According to transition-state theory on r2SCAN+rVV10, the reaction OH* + OctSH → C8H17S* + H2O (OctSH = 1-octanethiol) on amorphous HfO2 with 6.7 OH per nm² (2.39 nm² cell, gas at 10 Pa) (remark: this method missed its lab check on sticking probabilities; a lower path may exist; one patch of a glass that a learned potential made) has an Arrhenius parameter E$_{a}$ for the rate constant from the adsorbed state at 250 °C of 0.48 eV, a lg(A/s⁻¹) for the forward reaction of the adsorbed reactant, T = 250 °C of 12.2, a log k (base 10, k in s⁻¹) for the surface reaction from the adsorbed state at 250 °C of 7.6, a log10 of the reverse rate constant in s⁻¹ at 250 °C of 11.7 and a log10 of the reactive sticking probability at 250 °C of -1.6.

According to r2SCAN+rVV10, the reaction Ru(tmm)(CO)3 → C7H5O3Ru* + H* (by C-H scission; Ru(tmm)(CO)3 = tricarbonyl(trimethylenemethane)ruthenium) at a full inhibitor layer of 1-hexene (bound by BuCHCH2 → C6H11* + ½ H2; 4.4 per nm²), less one molecule per cell, on bare ruthenium(0001) (1.57 nm² periodic slab model) has a q$_{Bader}$ of the reacting C atom at the transition state of -0.34 e and a q$_{Bader}$ of the reacting H atom at the transition state of -0.02 e.

According to transition-state theory on HSE06-D3(BJ)//r2SCAN+rVV10, the reaction O-H* + HfCl4 → O-HfCl3* + HCl at a full inhibitor layer of (dimethylamino)dimethyl(3,3,3-trifluoropropyl)silane (bound by SiMe2(C2H4CF3)(NMe2) + H* → SiC5H10F3* + C2H7N; 2.1 per nm²) on OH-terminated amorphous SiO$_{2}$ (4.1 OH nm⁻²) (1.45 nm² periodic slab, gas held at 10 Pa) (remark: not checked against measurements; one patch of a glass that a learned potential made; the slab has a lower form; with estimated vibrations) has a log10 of the net rate per site in s⁻¹ at 150 °C, ignoring competing reactions of -3.4, a log10 of the net rate per site in s⁻¹ at 250 °C, ignoring competing reactions of -2.8 and a log10 of the net rate per site in s⁻¹ at 350 °C, ignoring competing reactions of -2.4.

At the r2SCAN+rVV10 level, the reaction C8H10N* + H2O → PhNMe2 + OH* at a full inhibitor layer of N,N-dimethylaniline (bound by PhNMe2 → C8H10N* + ½ H2; 2.0 per nm²) on bare tungsten(110) (1.48 nm² periodic slab model) shows a q$_{Bader}$ of the reacting N atom at the transition state of -1.10 e, a q$_{Bader}$ of the reacting O atom at the transition state of -1.20 e and a q$_{Bader}$ of the reacting H atom at the transition state of 0.36 e.

According to rev-vdW-DF2//r2SCAN+rVV10, Mo(CO)6 adsorbed on a full inhibitor layer of (dimethylamino)dimethyl(octyl)silane (bound by SiMe2(nOct)(NMe2) → SiC12H28N* + ½ H2; 1.1 per nm²), less one molecule per cell, on clean (100) surface of TiN (1.78 nm² periodic slab model) (remark: not checked against measurements; its electronic state is in doubt) has an adsorption energy for molecular (undissociated) adsorption, negative if favourable of -1.26 eV.

At the rev-vdW-DF2//r2SCAN+rVV10 level, the reaction Ru(tmm)(CO)3 → Ru(tmm)(CO)2* + CO* (Ru(tmm)(CO)3 = tricarbonyl(trimethylenemethane)ruthenium) at a full inhibitor layer of aniline (bound by aniline → C6H6N* + ½ H2; 3.9 per nm²) on bare copper(100) (1.01 nm² periodic slab model) (remark: not checked against measurements; a surface atom is drawn up, over an unknown barrier; from a constrained structure, not a true saddle) shows a ΔE‡ relative to the separated reactants of 1.98 eV, a reaction barrier from the adsorbed state of 2.50 eV and a shift of the transition-state energy by the inhibitor, inhibited less uninhibited surface, each at its best site of 2.48 eV.